Computed values

With r2SCAN, we obtain for Zr6IrGe2 (P-62m) a computed Eg (with SOC) of 0.00 eV.
Calculations on the Ca-Au-Bi compound Ca4Au2Bi5 (P2/m, No. 10) with r2SCAN+rVV10 yield a computed Eg (with SOC) of 0.00 eV.
Calculations on HfNi5Ge (hafnium nickel germanide) (P4/mmm, No. 123) with r2SCAN yield a computed Eg (with SOC) of 0.00 eV.
Calculations on the La-Ir-Ga compound La4IrGa12 (Im-3m, No. 229) with r2SCAN yield a computed Eg (with SOC) of 0.00 eV.
Calculations on Rb2Cu3AcF12 (rubidium copper actinium fluoride) (R-3m, No. 166) with r2SCAN yield a computed Eg (with SOC) of 0.00 eV.
Calculations on the Pt-Zn-Ga compound Pt6Zn8Ga (R-3, No. 148) with r2SCAN yield a computed Eg (with SOC) of 0.00 eV.
Calculations on ordered PtGe0.5Si0.5 (P2_1/m, No. 11) with r2SCAN yield a computed Eg (with SOC) of 0.00 eV.
With r2SCAN, we obtain for the Sc-Co-Pt compound Sc2CoPt9 (P4/mmm, No. 123) a computed Eg (with SOC) of 0.00 eV.
Calculations on Sc4Te4Se (C2/m, No. 12) with HSE06 yield a computed Eg (with SOC) of 0.00 eV.
Calculations on Cs2TeCl (Cmcm, No. 63) with r2SCAN+rVV10 yield a computed Eg (with SOC) of 0.00 eV.
With HSE06, we obtain for K4Er3TmTe8 (potassium erbium thulium telluride) (R-3m, No. 166) (remark: 4f levels left out) a computed Eg (with SOC) of 1.64 eV.
With r2SCAN, we obtain for KFeUS3 (Cmcm) a computed Eg (with SOC) of 0.00 eV.